First-principles data

[DFT (r2SCAN)] Pt6SiGe (I-42m, no. 121): energy relative to the composition-weighted average of Pt3Ge and Pt3Si in their I4/mcm forms = 1.379 meV/atom